Calculated properties

| Compound | Space group | System | Theory | Remark | Result |
|---|---|---|---|---|---|
| freestanding (10-10)-oriented film of wurtzite AlN (P63mc, 6 cation layers thick) | - | 3×2 cell, bare, doped with 1 La for Al per 92 Å² cell, dopants in the second cation layer | one-shot HSE06 on r2SCAN+rVV10 orbitals and geometries | not checked against measurements; the k-mesh can miss a band edge | dopant-side surface ionization potential 5.77 eV; energy from the valence band maximum to the vacuum level at the far face 6.44 eV; electron affinity (E_vac − EC), near-dopant face 2.41 eV; EA (far face) 3.09 eV; theoretical band gap Eg (counting any surface states) 3.4 eV |
| a-In–Ga–Zn–O with cation ratio In:Ga:Zn = 1:3:6 | - | In atom (bonded to 5 O; 2.74 Å from the defect) at interstitial H (charge +1; as a hydroxyl; nearest metals Zn at 2.2 Å, Zn at 2.4 Å, Ga at 2.4 Å, In at 2.7 Å and Zn at 2.8 Å) | LAK on r2SCAN geometries | such values missed their lab check, which had only other elements; a learned potential made the glass | ¹¹⁵In C_Q -307 MHz |
| indium gallium oxide (amorphous, 3 In per 1 Ga) | - | O atom (bonded to 2 In and 1 Ga; 1.64 Å from the defect) at interstitial H (charge -1; as a hydroxyl; nearest metals Ga at 2.3 Å, Ga at 2.4 Å, In at 2.8 Å, In at 3.0 Å and In at 3.1 Å) | HSE06 on r2SCAN geometries | such values missed their lab check; a learned potential made the glass; it may ionize in a larger cell; metals trap two of the electrons, and in HSE06 such forms are almost never as stable as charge +1 | ¹⁷O quadrupolar coupling constant C_Q 3.84 MHz |
| A-La2O3 | - | tin at the lanthanum position, net spin 0 μB at charge +1 and 1 μB at charge 0, in a metastable form at charge +1 | HISS | one charge is never the lowest (negative U); the host also self-traps holes; such values missed their lab check | Eem for hole capture at q = 0 (vertical, if radiative) 2.03 eV; vertical hole photoionization energy of the defect in charge state +1 5.07 eV |
| deligation of acetylacetonate, Al(acac)Cl2* → AlCl2* + acac*, on Al-terminated Ni2Al3(10-11) | - | acac: acetylacetonate | RPBE//rev-vdW-DF2 | DFT didn't follow the whole path | Ea from the adsorbed reactant 0.99 eV; transition-state energy relative to the gas-phase reactant -0.03 eV |
| reaction Rh(CH2CHCHCH2)(Cp)* → Rh(Cp)* + CH2CHCHCH2* on Rh(111) precovered with 10.2 O per nm² | - | 1.57 nm² cell | optB88-vdW//rev-vdW-DF2 | the same calculation in rev-vdW-DF2 missed its lab check on clean surfaces' barriers; any barrier to entering the layer is left out; DFT didn't follow the whole path | transition-state energy relative to the gas-phase reactant -0.87 eV |
| a-InGaZnO4 (cooling rate 3 K/ps) | - | O atom (neighbours Ga at 1.95 Å (which has 4 O), In at 2.16 Å (5 O), In at 2.25 Å (5 O), In at 2.34 Å (6 O)), defect-free, quenched sample 7, 1 eV broadening, energy scale calibrated to ZnO's measured peak | LAK with a full core hole on r2SCAN geometries | not checked against measurements; a learned potential made the glass | X-ray absorption cross-section σ at O K-edge peak 1 of 2 1.54 Mb; peak absorption cross section at the oxygen K edge (2nd peak out of 2) 0.62 Mb |
| clean NiSi(010) surface (indexed in Pnma with b as the shortest axis) | - | surface Ni atom (bonded to 6 Si, and to Nb of the adsorbate; 1.3 Å below the adsorbate-free surface's top heavy atom; one of 2 alike) beside reacted NbCl5 (split into Cl3Nb (on Ni and Si), Cl (on Si) and Cl (on Ni and Si)), coverage 0.89 per nm² | r2SCAN+rVV10 | the thin slab distorts; the surface is metastable, as it has a lower form; other products may be lower | minimum bond distance r_min(Ni–Si) 2.31 angstrom; distance from Ni to its farthest bonded Si neighbor 2.51 angstrom; d(Ni–Nb_ads) 2.73 angstrom |
| aqueous-phase Si–Si bond scission by water (aided by H3PO4) in the SiH(SiH3)F-SiH3 cluster model of Si | - | 3 further explicit waters, etchant at 1 mol/L, associative path | r2SCAN-D4/SMD//B3LYP-D4 | this method missed its lab check | complexation free energy at 25 °C (reactant complex minus separated reactants) 13.7 kJ/mol; ΔG at 25 °C from the separated reactants to the first transition state (Si–O bond formation with hydrogen transfer) 68.3 kJ/mol; free energy of intermediate 1 (adduct) at 25 °C with respect to the separated reactants 60.0 kJ/mol; Gibbs energy change from the separated reactants to transition state 2 (Si–Si bond scission) at 25 °C 99.3 kJ/mol; relative free energy of the bond-cleaved second intermediate bearing a new group on its center (25 °C, sum of isolated reactants set to zero) 93.7 kJ/mol; G(product complex) − G(separated reactants) at 25 °C -68.6 kJ/mol |
| NbC | #225 | magnesium diffusion by exchange with a vacancy, on Nb's site, paired with a vacancy of Nb, rich limits set by the pure elements or spontaneous vacancies, ignoring other compounds | optB86b-vdW on r2SCAN geometries | the same calculation in r2SCAN missed its lab check; diffusion in real samples may be far faster | Nb-rich activation energy for diffusion via equilibrium vacancies 8.68 eV; C-rich activation energy for diffusion via equilibrium vacancies 8.55 eV |
| zircon-type HfSiO4 | - | aluminum at the silicon position next to titanium at the hafnium position, charge +1, spin 1, about C1 symmetry, nucleus: Ti with 8 O at 1.94 to 2.35 Å, part of the defect, 4.49 Å from the atom with the most spin | hybrid DFT (HSE06) | transition-metal guests' couplings missed their lab check; much of the isotropic part may be the PAW potential's error; the orbital term is left out, and may be large | ⁴⁷Ti isotropic hyperfine coupling constant 1.92 MHz |
| gallium zinc oxide (amorphous, 1 Ga per 1 Zn) | - | O atom (bonded to 2 Ga and 1 Zn at 1.83 to 1.92 Å), defect-free, quenched sample 7 | LAK on r2SCAN geometries | such values missed their lab check; a learned potential made the glass; the sign means little, as η is near 1 | ¹⁷O quadrupolar coupling constant C_Q -3.94 MHz |
| Mg at the Σ19(331)[1-10] STGB in fcc Cu | - | one solute atom per 1.11 nm² | RPBE | only its sign in r2SCAN was checked against measurements | Rice-Wang change in cleavage work per impurity atom (negative when embrittling), impurity at its minimum-energy site on either cleaved surface -0.14 eV |
| bcc Nb | - | V_Nb-mediated Cr_Nb diffusion, path: the lowest for long-range travel | RPBE | an unconfirmed saddle; the same calculation in PBEsol missed its lab check | migration volume (positive if pressure raises the barrier) 4.3 Å^3; rate of change of the diffusion barrier with equibiaxial tensile strain in the (110) plane, lowest value over orientations -78 meV/%; dE_m/dε for in-plane biaxial strain, (110) plane (ε > 0 in tension, max. over orientations) 33 meV/%; dE_m/dε (uniaxial stress ∥ [100], tensile ε > 0) -13 meV/% |
| V_Ga close to the coherent Al0.25Ga0.75N/GaN(0001) heterointerface, Al0.25Ga0.75N strained to GaN | - | 6.2 Å into the GaN from interface 1, the Ga face, (0001), of GaN against Al0.25Ga0.75N, at a site bonded to 4 N | hybrid DFT (HSE06) | one site in one model; a metastable level; the defect moves or rebonds away from this site; a broken-symmetry spin state; this method missed its lab check | thermodynamic charge transition level ε(+2/+1) referenced to the GaN valence band maximum 0.97 eV; depth of the (+2/+1) level below the GaN conduction band minimum 2.25 eV; thermodynamic charge transition level ε(+2/+1) referenced to the Al0.25Ga0.75N valence band maximum 1.24 eV; depth of the (+2/+1) level below the Al0.25Ga0.75N conduction band minimum 2.48 eV |
| gaseous Rh(hfac)(cod) | - | name: (1,5-cyclooctadiene)(hexafluoroacetylacetonato)rhodium | binary-encounter-Bethe (BEB) theory on G0W0 levels//ωB97X-D3(BJ) | not checked against measurements | maximum total ionisation cross section by electron impact 45.9 Å²; electron energy E_max at peak ionization cross section 86 eV |
| uncovered GaSb(110) substrate | - | recoil ejection of Ga from the surface, kick along the outward normal to the Ga atom, which has 3 Ga-Sb bonds to the surface and lies 0.77 Å below the highest atom, 1.58 nm² cell at 0 K, one trajectory after a recoil of 5.505 eV | r2SCAN molecular dynamics | - | peak magnitude of the restoring force acting on the Ga recoil 2.02 eV/Å; vertical rise Δz of Ga at maximum force 0.92 angstrom; polar emission angle as the Ga comes clear of the surface 6 °; kinetic energy of Ga parallel to the surface at the moment of escape 0.01 eV; slab kinetic energy as the Ga atom clears the surface 0.17 eV; maximum atomic displacement in the slab as the Ga atom clears the surface 0.81 angstrom |
| (101)-oriented alpha-cristobalite SiO2 with a silanol number of 4.9 OH/nm2 (all single silanols) | - | reaction O-H* + SiMe3(NHSiMe3) + MeNH2 → O-SiMe3* + SiMe3(NH2) + MeNH2 (first ligand exchange), 1.63 nm² cell | RPBE//r2SCAN+rVV10 | r2SCAN+rVV10 missed its lab check on barriers; a higher saddle may lie on the way; a lower path may exist; the saddle covers only a later part of the step | reaction barrier with respect to the adsorbed initial state 1.10 eV; saddle-point energy relative to the reactant asymptote 0.99 eV; maximum rise in energy from any state to a later one on the full reaction and desorption profile 1.10 eV |
| gas-phase ligand exchange CrO2Cl2 + (CH3)3CNH2 → CrO2((CH3)3CNH)Cl + HCl | - | - | PBE0-D3(BJ)//ωB97X-D3(BJ) | the same calculation in ωB97M-V missed its lab check on activation energies | 298 K activation enthalpy for the singlet channel measured from the separated-reactant asymptote 27.5 kJ/mol |
| indium zinc oxide (amorphous, 5 In per 1 Zn) | - | O atom (bonded to 4 In and 1 Zn; 3.34 Å from the defect) at an O vacancy holding two H (charge +2; as one H on metal and a hydroxyl; the missing O was bonded to 2 In and 1 Zn; nearest metals Zn at 1.8 Å, In at 2.2 Å, In at 2.5 Å, In at 3.4 Å and In at 3.4 Å) | DFT (r2SCAN) | such values missed their lab check; a learned potential made the glass | ¹⁷O quadrupolar coupling constant C_Q -1.69 MHz; asymmetry ηQ of the quadrupole coupling tensor 0.43 |
| fluorinated wurtzite ZnO(10-10) with 11.9 F per nm² | - | surface Zn atom (bonded to H, 2 F and 2 O; 0.9 Å below the adsorbate-free surface's top heavy atom) beside reacted B2H6 (rearranged), coverage 0.75 per nm² | r2SCAN+rVV10 | the surface is metastable, as it has a lower form; other products may be lower | Zn–H bond length 1.71 angstrom; minimum bond distance r_min(Zn–F) 1.95 angstrom; distance from Zn to its farthest bonded F neighbor 2.18 angstrom; minimum bond distance r_min(Zn–O) 2.02 angstrom; distance from Zn to its farthest bonded O neighbor 2.18 angstrom |
| diamond cubic Si | - | substitutional germanium dopant next to a substitutional selenium dopant, charge +1, spin 1/2, about C3v symmetry, nucleus: Ge with 3 Si at 2.37 to 2.38 Å and 1 Se at 2.66 Å, part of the defect and with the most spin | hybrid DFT (HSE06) | probably depends on the cell's size; the isotropic part lacks core polarization | isotropic ⁷³Ge hyperfine constant -9.90 MHz; uniaxial part (A∥ − A_iso)/2 of the Ge-73 hyperfine tensor -7.18 MHz |
| bare monoclinic ZrO2(-111) | - | Al atom (bonded to 3 C, and to O of the surface) of intact adsorbed AlEt3, coverage 0.75 per nm² | r2SCAN ΔSCF on r2SCAN+rVV10 geometries | its lab check passed, but had no case like this; its calibration, in a metal, may not carry over | Al 2p3/2 BE (vs. E_vac of the adsorbate-free surface, one-point calibration to experiment) 77.18 eV |
| amorphous In-Ga-Zn oxide (In:Ga:Zn = 4:1:1) | - | In atom (bonded to 6 O at 2.08 to 2.62 Å), defect-free, quenched sample 7 | r2SCAN with semicore states | such values missed their lab check, which had only other elements; a learned potential made the glass | ¹¹⁵In C_Q -276 MHz |